DFT results

- La2Pd6In [P-3m1], (10-11) surface, 3.9 Å film: SG4 (remark: doubtful: it includes the strain energy of another functional's geometry) surface energy 1.23 J/m2
- Ta₅Mn₄Fe(110) [P4/mmm], 8.6 Å film: PBEsol mean distance to the nearest neighbour 2.540 Å, distance between the film's outermost nuclei 6.467 Å, shortest distance between two atoms 2.436 Å
- Pd3Ni7 [C2/m], (100) surface, 12.7 Å film: r2SCAN work function 4.38 eV
- NbVCo₂Ge₂ [Pm], Ir substitutional on Co (Ir(Co)) (site 1 of 8), 1 in 16: DD-PBE0 calculated widest gap near the Fermi level 0.989 eV, calculated gap between filled and empty levels 0.989 eV
- Sr₂PtCu₃As₄ [P4̄m2], Pb substitutional on As (PbAs) (site 2 of 3), 6.25% Pb: r2SCAN density of states within about 0.4 eV of the Fermi level 0.365 states/eV per atom
- Li₂Y₂IBr₇ [Cm]: HSE06+D3 density 3.836 g/cm³, mean distance to the nearest neighbour 2.780 Å, lattice constant a 13.99 Å, lattice constant b 8.195 Å, lattice constant c 8.167 Å, β of the conventional cell 125.7 °
- ferroelectric orthorhombic ZrO₂, Cd substitutional on Zr (CdZr), 12.5% Cd: DD-r2SCANH calculated widest gap near the Fermi level 3.770 eV, calculated gap between filled and empty levels 1.567 eV, net spin moment of the cell 2 μB, largest spin moment on one atom 0.526 μB; vs expt.: ZrO2 (phase not stated): band gap 5.8 eV (gate oxide)
- Ta₂Se [P4/nmm], Sb substitutional on Ta (SbTa) (13-fold site), 12.5% Sb: r2SCAN+D3(BJ) (remark: doubtful: the average over energy may be far from the value at the Fermi level itself, and can even change the other way) density of states within about 0.4 eV of the Fermi level 0.486 states/eV per atom
- Sc₅Au₄In(101) [P4/mmm], 9.9 Å film: r2SCAN work function 3.76 eV
- Ga₅AlP₂As₄ [Cm]: r2SCAN hole mass (harmonic mean over directions) 0.203 m_e
- AuBiO₂, (001)-cut slab, about 12 Å thick (on the ordered crystal's own axes), with Y for the outermost Bi: r2SCAN calculated band gap 2.06 eV
- AgSbTe₂ [C2/m]: r2SCAN shortest distance between two atoms 2.994 Å